Formula	Space group	Functional	ΔEf [eV atom⁻¹]
TiAl2AgLiSi3O12	P2_1	r²SCAN	-2.87